First-principles data

bare Cu(111) as against amorphous SiO2 with 4.1 × 10¹⁴ OH/cm², initial uptake of (cyclopentadienyl)tris(dimethylamido)hafnium after the inhibitor trimethoxy(phenyl)silane (100 Pa; a layer with a one-molecule gap in each cell wherever it stays), partial pressure of the precursor: 10 Pa
functional: transition-state theory on rev-vdW-DF2//r2SCAN+rVV10 (no better than guessing on published processes)
remark: this method missed its lab check on sticking probabilities; first steps on ideal surfaces, not a film's selectivity; one patch of a glass that a learned potential made; the slab has a lower form; this approach missed its lab check on selectivity; uptake on Cu(111) may be too high
log10 of the uptake rate on Cu(111) over that on SiO2 (150 °C): -1.6
log10 of the uptake rate on Cu(111) over that on SiO2 (250 °C): -2.5
log10 of the uptake rate on Cu(111) over that on SiO2 (350 °C): -3.1